Ga2O3 (amorphous), O atom (bonded to 3 Ga; 2.24 Å from the defect) at an O vacancy holding one H (charge +1; as H on metal; the missing O was bonded to 4 Ga; nearest metals Ga at 1.8 Å, Ga at 2.1 Å, Ga at 2.2 Å, Ga at 2.3 Å and Ga at 3.4 Å) / r²SCAN (remark: not checked against measurements; a learned potential made the glass; without the cell's charged background, about 0.2 eV higher per unit of positive charge; with the core hole its sign may differ) / initial-state O 1s binding-energy shift (relative to its element's mean in the defect-free film): 0.78 eV / initial-state O 1s binding-energy shift (relative to the same atom without the defect): 0.48 eV
a-InGaZnO (In:Ga:Zn = 5:1:3), O atom (bonded to 2 In and 2 Zn; 3.85 Å from the defect) at interstitial H (charge +1; as a hydroxyl; nearest metals Zn at 2.2 Å, Ga at 2.4 Å, In at 2.5 Å, In at 2.8 Å and In at 2.9 Å) / r²SCAN (remark: not checked against measurements; a learned potential made the glass; without the cell's charged background, about 0.2 eV higher per unit of positive charge; with the core hole its sign may differ) / initial-state O 1s binding-energy shift (relative to its element's mean in the defect-free film): -0.05 eV / initial-state O 1s binding-energy shift (relative to the same atom without the defect): -0.05 eV
a-InGaZnO (In:Ga:Zn = 2:3:1), O atom (bonded to 2 Ga and 1 Zn; 2.57 Å from the defect) at an O vacancy holding one H (charge -1; as H on metal; the missing O was bonded to 1 In, 2 Ga and 1 Zn; nearest metals Zn at 1.5 Å, Ga at 1.8 Å, Ga at 2.1 Å, Zn at 2.6 Å and In at 3.6 Å) / r²SCAN (remark: not checked against measurements; a learned potential made the glass; metals trap two of the electrons, and in HSE06 such forms are almost never as stable as charge +1; without the cell's charged background, about 0.2 eV higher per unit of positive charge; with the core hole its sign may differ) / initial-state O 1s binding-energy shift (relative to its element's mean in the defect-free film): 0.05 eV / initial-state O 1s binding-energy shift (relative to the same atom without the defect): 0.28 eV
InGaZnO4 in a low-density amorphous state at 5.24 g/cm³, O atom (bonded to 2 In and 1 Zn; 3.93 Å from the defect) at an O vacancy holding one H (charge +1; as H on metal; the missing O was bonded to 1 In, 2 Ga and 1 Zn; nearest metals Ga at 2.0 Å, Ga at 2.0 Å, Zn at 2.1 Å, In at 2.4 Å and Zn at 3.7 Å) / r²SCAN (remark: not checked against measurements; a learned potential made the glass; the structure isn't a minimum in HSE06; without the cell's charged background, about 0.2 eV higher per unit of positive charge; with the core hole its sign may differ) / initial-state O 1s binding-energy shift (relative to its element's mean in the defect-free film): -0.01 eV / initial-state O 1s binding-energy shift (relative to the same atom without the defect): 0.17 eV